Within r²SCAN, Mg at the (112̄2)[11̄00] symmetric tilt boundary in hexagonal close-packed Ru (substitutional at Ru site, 4.23 solute atoms/nm²) is found to have a nearest-neighbor Mg-Ru distance (shortest) of 2.65 angstrom, a Bader partial charge on the Mg solute of 1.59 e and a solute-induced expansion normal to the boundary (relative to the clean boundary) of 0.04 angstrom.